Simulation summary

zinc-blende GaP (space group F-43m), Ta on Ga's site, net spin 1 μB at charge +1 and 2 μB at charge 0 by HISS (remark: such values missed their lab check) -> emission width at 0 K (electron capture at charge +1) 0.14 eV, emission width at 0 K (hole capture at charge 0) 0.14 eV